When nitrogen grain-boundary diffusion along the CSL Σ5 (310)[001] symmetric tilt boundary in face-centred cubic rhodium is calculated with RPBE (remark: the same calculation in r2SCAN missed its lab check), the energy of the interstitial N above the most stable state of N there is 0.00 eV.